Q: What does DFT-PBEsol give for a neutral V-on-Ti antisite in Ti2V2C3N in R-3m (32-atom cell)?
A: The density of states within about 0.4 eV of the Fermi level is 0.451 states/eV per atom.

Q: What does BEEF-vdW give for palladium substituting for cobalt in L12-ordered Pt$_{3}$Co (1 in 8)?
A: The density of states within about 0.4 eV of the Fermi level is 1.281 states/eV per atom, the spin polarisation near the Fermi level is -38.42 % and the largest spin moment on one atom is 2.005 μB.

Task: estimate the HSE03 result for zirconium substituting for copper in L21 AlCu$_{2}$Ti (1 in 16).
Answer: density of states within about 0.4 eV of the Fermi level 0.428 states/eV per atom

Q: What does DFT-PBEsol give for a neutral Mn-on-Pd antisite (next to 4 Mn and 8 Pd) in MnPd6Al in P4/mmm (32-atom cell)?
A: The density of states within about 0.4 eV of the Fermi level is 0.716 states/eV per atom, the spin polarisation near the Fermi level is 16.94 %, the net spin moment of the cell is 20.44 μB and the largest spin moment on one atom is 3.836 μB.

Q: What does DFT (LDA) give for a neutral Te-on-Sb antisite (site 4 of 4) in Sb4SeTe5 in Imm2 (30-atom cell) (remark: doubtful: the cells may differ in a second way, such as a distortion that only some of them made, so their differences needn't come from the stated change)?
A: The density of states within about 0.4 eV of the Fermi level is 0.533 states/eV per atom.

Q: What does hybrid DFT (HSE06) give for neutral indium on the bismuth site in BiInMg in Pnma, orthorhombic (24-atom cell)?
A: The density of states within about 0.4 eV of the Fermi level is 0.283 states/eV per atom.

Q: What does BLYP give for γ-pentaniobium trisilicide (remark: doubtful: the average over energy may be far from the value at the Fermi level itself, and can even change the other way)?
A: The density of states within about 0.4 eV of the Fermi level is 0.729 states/eV per atom.

Task: estimate the HISS result for Ir substituting for V in CV2 in P-3m1 (1 in 18).
Answer: density of states within about 0.4 eV of the Fermi level 0.329 states/eV per atom

Q: What does TM give for yttrium substituting for indium (6-fold site) in In$_{3}$Ni$_{2}$ in P$\bar{3}$m1, trigonal (5.56% Y)?
A: The density of states within about 0.4 eV of the Fermi level is 0.362 states/eV per atom.

Task: estimate the hybrid DFT (HSE06) result for tungsten substituting for tantalum in Rh$_{2}$TaMg in P4/mmm, tetragonal (1 in 8).
Answer: density of states within about 0.4 eV of the Fermi level 0.381 states/eV per atom

Q: What does DFT (r2SCAN) give for yttrium substituting for lutetium in AlAuLu in P31m, trigonal (1 in 9)?
A: The density of states within about 0.4 eV of the Fermi level is 0.457 states/eV per atom.

Task: estimate the hybrid DFT (HSE06) result for HfNb2B4 in Immm.
Answer: density of states within about 0.4 eV of the Fermi level 0.141 states/eV per atom

Q: What does hybrid DFT (HSE06) give for neutral tin on the silver site in Sn$_{2}$Ag$_{2}$La in I4/mmm, tetragonal (25-atom cell)?
A: The density of states within about 0.4 eV of the Fermi level is 0.296 states/eV per atom.

Q: What does DFT (r2SCAN) give for aluminum substituting for gallium in GaPd$_{5}$P in P4/mmm, tetragonal (1 in 4)?
A: The density of states within about 0.4 eV of the Fermi level is 0.174 states/eV per atom.

Q: What does DFT-PBEsol give for Y7Ga3N2 in P2/m?
A: The density of states within about 0.4 eV of the Fermi level is 0.473 states/eV per atom.

Task: estimate the OFR2 result for Hf2Zr2N3 in P-1.
Answer: density of states within about 0.4 eV of the Fermi level 0.374 states/eV per atom

Task: estimate the DFT-PBEsol result for nickel substituting for gold in AuV$_{4}$C$_{3}$ in P6$_{3}$/mmc, hexagonal (25% Ni).
Answer: density of states within about 0.4 eV of the Fermi level 0.574 states/eV per atom

Task: estimate the DFT (LDA) result for antimony substituting for sulfur (site 1 of 6) in MoWNbS$_{6}$ in P3m1, trigonal (1 in 24).
Answer: density of states within about 0.4 eV of the Fermi level 0.240 states/eV per atom

Task: estimate the DFT (LDA) result for Al$_{2}$MoTi$_{2}$ in P$\bar{1}$, triclinic.
Answer: density of states within about 0.4 eV of the Fermi level 0.742 states/eV per atom

Task: estimate the OFR2 result for antimony substituting for tantalum (13-fold site) in Ta$_{2}$Se in P4/nmm, tetragonal (25% Sb) (remark: doubtful: the average over energy may be far from the value at the Fermi level itself, and can even change the other way).
Answer: density of states within about 0.4 eV of the Fermi level 0.548 states/eV per atom

Task: estimate the DFT (r2SCAN) result for a neutral titanium vacancy in AlNiFeTi in F$\bar{4}$3m, cubic (32-atom cell).
Answer: density of states within about 0.4 eV of the Fermi level 0.466 states/eV per atom, spin polarisation near the Fermi level 21.59 %, net spin moment of the cell 12.07 μB and largest spin moment on one atom 2.412 μB

Q: What does DFT (r2SCAN) give for mercury substituting for indium (site 1 of 2) in In$_{5}$Ti$_{2}$ in P4/mbm, tetragonal (1 in 20)?
A: The density of states within about 0.4 eV of the Fermi level is 0.656 states/eV per atom.

Task: estimate the HISS result for Cl substituting for N in LaRh2B2N in I4/mmm (1 in 5).
Answer: density of states within about 0.4 eV of the Fermi level 0.161 states/eV per atom

Q: What does optB88-vdW give for Ir substituting for Nb in Nb3S4 in P63/m (1 in 12)?
A: The density of states within about 0.4 eV of the Fermi level is 0.423 states/eV per atom.

Task: estimate the DFT-PBEsol result for a neutral Co vacancy in NbRhCo4 in F-43m (24-atom cell).
Answer: density of states within about 0.4 eV of the Fermi level 1.277 states/eV per atom, spin polarisation near the Fermi level -50.42 %, net spin moment of the cell 21.54 μB and largest spin moment on one atom 1.470 μB

Task: estimate the DFT-PBEsol result for a neutral Au-on-Pd antisite in PdAuSnBi in P3m1 (36-atom cell).
Answer: density of states within about 0.4 eV of the Fermi level 0.441 states/eV per atom

Q: What does DFT-PBEsol give for neutral gallium on the silicon site in GaPt$_{2}$Si in P2$_{1}$/m, monoclinic (32-atom cell)?
A: The density of states within about 0.4 eV of the Fermi level is 0.244 states/eV per atom.

Q: What does DFT-PBEsol give for Zn substituting for Mn (next to 8 Mn) in Mn3Si in Fm-3m (1 in 24)?
A: The density of states within about 0.4 eV of the Fermi level is 1.053 states/eV per atom, the spin polarisation near the Fermi level is 19.82 %, the net spin moment of the cell is 19.82 μB and the largest spin moment on one atom is 2.020 μB.

Task: estimate the DFT (r2SCAN) result for a neutral nickel vacancy (site 5 of 5) in Ni$_{8}$Pt$_{3}$Mn in P2/m, monoclinic (24-atom cell).
Answer: density of states within about 0.4 eV of the Fermi level 0.978 states/eV per atom, spin polarisation near the Fermi level -60.66 %, net spin moment of the cell 21.82 μB and largest spin moment on one atom 3.890 μB

Q: What does SOGGA give for Fe substituting for Mo (3-fold site) in MoVS3Te in P3m1 (1 in 6)?
A: The density of states within about 0.4 eV of the Fermi level is 0.469 states/eV per atom, the spin polarisation near the Fermi level is -11.35 %, the net spin moment of the cell is 5.718 μB and the largest spin moment on one atom is 1.108 μB.

Task: estimate the r2SCAN+rVV10 result for neutral interstitial hydrogen in RuWHfC in P$\bar{6}$m2, hexagonal (32-atom cell).
Answer: density of states within about 0.4 eV of the Fermi level 0.469 states/eV per atom

Task: estimate the MS0 result for In$_{9}$La$_{2}$Ca in P4/mmm, tetragonal.
Answer: density of states within about 0.4 eV of the Fermi level 0.489 states/eV per atom